Simulation summary

- MgCdC₂N₄ (R3̄m), superlattice period 1 + 1: TASK harmonic average of the effective mass of holes over crystal directions 1.231 mₑ
- K₂Au₂ICl₃ (Cm): DFT-PBEsol harmonic average of the effective mass of holes over crystal directions 2.477 mₑ, arithmetic mean of the Voigt and Reuss shear moduli 2.10 GPa, E_VRH 5.66 GPa, highest Gamma-point phonon wavenumber of the calculated cell 344.9 cm^-1, Voigt-Reuss-Hill Poisson ratio ν_VRH 0.349, speed of sound (longitudinal, polycrystalline) 1.506 km/s
- Cs₂KRbAu₂P₂ (Pm): DFT-PBEsol harmonic average of the effective mass of holes over crystal directions 1.192 mₑ, arithmetic mean of the Voigt and Reuss shear moduli 8.18 GPa, E_VRH 21.73 GPa, highest Gamma-point phonon wavenumber of the calculated cell 308.3 cm^-1, excess enthalpy over a mechanical mixture of P21/m CsRbAuP and P21/m CsKAuP 1.047 meV per atom, Voigt-Reuss-Hill Poisson ratio ν_VRH 0.327
- InSbSSe2 (P3m1): MVS harmonic average of the effective mass of holes over crystal directions 0.633 mₑ
- Cd₂ZnSeSTe (C2): r2SCAN+D4 harmonic average of the effective mass of holes over crystal directions 0.270 mₑ, excess enthalpy over a mechanical mixture of Imm2 Cd₂ZnS₂Te and Imm2 Cd₂ZnSe₂Te 0.158 meV per atom
- Ag₂HgSiSe₄ (Pmn2₁): TASK harmonic average of the effective mass of holes over crystal directions 0.758 mₑ
- Sn6SiO8 (F-43m): rVV10 (remark: doubtful) harmonic average of the effective mass of holes over crystal directions 1.567 mₑ
- BeSiSb2 (I-42d): SCAN+rVV10 harmonic average of the effective mass of holes over crystal directions 0.170 mₑ
- Sr2Ge (Fm-3m): SCAN harmonic average of the effective mass of holes over crystal directions 0.611 mₑ
- MgZn2Se3 (I-4m2): DFT-PBEsol harmonic average of the effective mass of holes over crystal directions 0.301 mₑ, arithmetic mean of the Voigt and Reuss shear moduli 22.48 GPa, E_VRH 59.81 GPa, elastic modulus C11 97.10 GPa, elastic modulus C12 29.31 GPa
- Ca₂CdI₅Br (Cm): HLE17 (remark: doubtful) harmonic average of the effective mass of holes over crystal directions 1.085 mₑ
- Zr₂Pt₂AlSb (I4̄2d): DFT-PBEsol (remark: doubtful) harmonic average of the effective mass of holes over crystal directions 0.777 mₑ